formula & space group & theory & result \\
\hline
TaNb₂Al & Cmmm, #65 & r2SCAN, with independent particles & film k at 193 nm 2.74; n_film(193 nm) 1.38; film thickness required to reach an optical density of 3 at 193 nm 40 nm \\
Fe₂CrAl & F4̄3m, #216 & r2SCAN, with independent particles & film k at 193 nm 2.01; n_film(193 nm) 1.98 \\
Gd₃InN & Pm3̄m, #221 & r2SCAN, with independent particles & film k at 193 nm 1.80; n_film(193 nm) 1.40; film thickness required to reach an optical density of 3 at 193 nm 61 nm \\
Ho₆TaO₁₂ & R3̄, #148 & r2SCAN with the gap of HSE06, with independent particles & film k at 193 nm 0.31; n_film(193 nm) 2.57 \\
Rh2(SO4)3 & R-3 & r2SCAN with the gap of HSE06, with independent particles & film k at 193 nm 0.94; n_film(193 nm) 1.70 \\
Ni₂CuSi₄ & R3̄m, #166 & r2SCAN, with independent particles & film k at 193 nm 2.39; n_film(193 nm) 1.65 \\
copper metavanadate (CuV₂O₆) & P1̄, #2 & r2SCAN+U with the gap of HSE06, with independent particles & film k at 193 nm 1.21; n_film(193 nm) 2.42 \\
MgCuZn & Imma, #74 & r2SCAN, with independent particles & film k at 193 nm 1.69; n_film(193 nm) 0.63 \\
V3Cr3Si2 & R32 & r2SCAN, with independent particles & film k at 193 nm 2.20; n_film(193 nm) 1.58 \\
HfNb₂C₃ & P3̄m1, #164 & r2SCAN, with independent particles & film k at 193 nm 2.27; n_film(193 nm) 2.13 \\
FeCo₃Al₂ & P4/mmm, #123 & r2SCAN+rVV10, with independent particles & film k at 193 nm 1.94; n_film(193 nm) 2.11 \\
GeIrO₄ & Cmmm, #65 & r2SCAN, with independent particles & film k at 193 nm 1.18; n_film(193 nm) 2.53; film thickness required to reach an optical density of 3 at 193 nm 88 nm \\
chalcopyrite MgSnSb₂ & - & r2SCAN+rVV10 with the gap of HSE06, with independent particles & film k at 193 nm 2.30; n_film(193 nm) 1.04; film thickness required to reach an optical density of 3 at 193 nm 49 nm \\
Li₂IrIn₈ & P4/mmm, #123 & r2SCAN, with independent particles & film k at 193 nm 1.84; n_film(193 nm) 0.66 \\
BaAu₃Cd₂ & Cmcm, #63 & r2SCAN, with independent particles & film k at 193 nm 1.28; n_film(193 nm) 0.98 \\
Mg₃NiO₄ & Pm3̄m, #221 & r2SCAN with the gap of HSE06, with independent particles & film k at 193 nm 1.30; n_film(193 nm) 1.60 \\